Computed values

With r2SCAN on HSE06 geometries, we obtain for Cr on Ga's site in zinc-blende GaAs in F-43m (charge -1, spin 2, about Cs symmetry, nucleus: As with 3 Ga at 2.41 to 2.44 Å and 1 Cr at 2.49 Å, 2.49 Å from the atom with the most spin, mean of 2 alike) a CQ(⁷⁵As) of -96.1 MHz and a Voronoi spin population of the atom of -0.026 electrons.